Calculated properties

Task: estimate the r2SCAN shifted to the HSE06 gap result for Na2Cd3(P2O7)2 (P-1).
Answer: principal refractive index at 589 nm (45° from b) 1.67, refractive index at 589 nm for light polarized at 30° to a 1.68 and RI at 589 nm (35° from the c axis) 1.69

Q: What does r2SCAN+SOC give for yellow-phase RbSnI3 (Pnma)?
A: The r2SCAN E_g w/ SOC is 2.09 eV.

Task: estimate the r2SCAN+rVV10 result for Ba4Zr3S10 (I4/mmm).
Answer: number of 5p electrons per barium atom in filled states 6.0, centroid of the occupied Ba 5p PDOS (E_VBM = 0) -12.62 eV, number of 4d electrons per zirconium atom in filled states 2.7, number of 3p electrons per sulfur atom in filled states 5.0 and centroid of the occupied S 3p PDOS (E_VBM = 0) -2.17 eV

Task: estimate the HSE06 result for CsEr6CI12 (R-3) (remark: 4f levels left out).
Answer: theoretical lowest direct bandgap 0.94 eV and theoretical E_g (with SOC) 0.91 eV